[DD-RSH-CAM] 2H-WS2, substitutional phosphorus impurity at the sulfur site (P_S): shortest P–W bond length, q = 0 = 2.41 Å, distance of the P atom from the lattice site, charge 0 = 0.06 Å, shortest P–W bond length, q = -1 = 2.43 Å, distance of the P atom from the lattice site, charge -1 = 0.08 Å